Computed values

crystal & symmetry & system & functional & result \\
\hline
CuLiI$_2$(213) surface & I$\bar{4}$2d & - & r²SCAN+rVV10 & surface energy 0.29 J/m2 \\
CaHf3N4 & Cmmm & neutral N vacancy, N-rich & r2SCAN & formation energy 4.12 eV \\